Simulation summary

formula & space group & functional & result \\
\hline
Hf$_{2}$Ti$_{2}$VSi$_{3}$ & Pm & PET-OMat-S (machine-learned potential) & wavenumber of the lowest-lying optical phonon at the Brillouin zone centre (negative if imaginary) 101.4 cm⁻¹ \\
Zr4Co7Ge6 & Im-3m & SevenNet-0 (machine-learned potential) & volume 14.5 Å³ per atom \\